Calculated properties

r2SCAN meta-GGA predicts that the (10-12) face of hexagonal GaCr2Ti2C3 (space group P63/mmc, #194) has a work function of 4.02 eV.
DFT (PBEsol) gives the (10-1) face of monoclinic VTiAs2 (space group P21/m, #11) a work function of 4.55 eV.
r2SCAN meta-GGA predicts that the (041) face of orthorhombic Cr2VC (space group Cmcm, #63) (spin-unpolarized) has a work function of 4.28 eV.
r2SCAN meta-GGA predicts that the (114) face of tetragonal AuMg (space group I41/amd, #141) has a work function of 3.93 eV.
r2SCAN meta-GGA predicts that the (100) surface of CuNi3O4 (space group I4/mmm) has a work function of 4.07 eV.
r2SCAN meta-GGA gives the (01-15) face of rhombohedral AlCo4Fe2Ge (space group R-3m, #166) a work function of 4.39 eV.
r2SCAN meta-GGA gives the (103) face of orthorhombic NiCrGd2Si4 (space group Pmmn, #59) a work function of 3.54 eV.
DFT (PBEsol) predicts that the (30-34) face of hexagonal V2MgB6 (space group P63/mmc, #194) has a work function of 4.53 eV.
r2SCAN+rVV10 predicts that the (001) face of monoclinic B14Se5 (space group P21/m, #11) has a work function of 5.84 eV.
DFT (PBEsol) predicts that the (101) surface of Fe2AlB2 (space group Cmmm) has a work function of 4.99 eV.
r2SCAN meta-GGA predicts that the (331) face of cubic InMoV2 (space group Fm-3m, #225) has a work function of 4.24 eV.
r2SCAN meta-GGA gives the (100) face of cubic Ru3TaB (space group Pm-3m, #221) a work function of 4.10 eV.
r2SCAN meta-GGA gives the (100) face of tetragonal Ga2InMnTi4 (space group P4/mmm, #123) a work function of 4.37 eV.
r2SCAN meta-GGA gives the (10-14) surface of Zn2AuInO4 (space group R-3m) a work function of 4.95 eV.
r2SCAN meta-GGA predicts that the (112) surface of HfNbMn4Al2 (space group P4/mmm) has a work function of 4.22 eV.
r2SCAN+rVV10 gives the (10-10) face of hexagonal AgMoAsS (space group P63mc, #186) a work function of 4.64 eV.
r2SCAN meta-GGA gives the (01-12) surface of La5Rh3Se2 (space group R-3m) a work function of 2.30 eV.
r2SCAN meta-GGA predicts that the (110) face of orthorhombic InNi5Sc12 (space group Immm, #71) (spin-unpolarized) has a work function of 3.60 eV.
r2SCAN meta-GGA gives the (100) face of tetragonal Re2WIrCu2S8 (space group I-42m, #121) a work function of 4.44 eV.
r2SCAN meta-GGA predicts that the (103) surface of KCo2S2 (space group I4/mmm) has a work function of 3.60 eV.
r2SCAN meta-GGA gives the (105) face of tetragonal Au6Cs5 (space group P4/mmm, #123) a work function of 2.32 eV.
r2SCAN meta-GGA gives the (100) face of tetragonal IrBaGe3 (space group I4mm, #107) a work function of 3.59 eV.
r2SCAN meta-GGA gives the (001) face of tetragonal Mo2Ta2C3 (space group P4/nmm, #129) a work function of 3.41 eV.
r2SCAN+rVV10 predicts that the (001) face of monoclinic ZnGeSb2 (space group P21/c, #14) has a work function of 4.65 eV.